Computed values

| Formula | Space group | System | Functional | Surface energy [J/m2] |
|---|---|---|---|---|
| Bi2 F1 In1 O4 | No. 12 | (0 1 0) face, 8.5 Å film | HSE06 | 0.82 |
| PdCo3SiGe3 | Cm | (010) surface, 7.1 Å film | SevenNet-l3i5 (machine-learned potential) | 1.10 |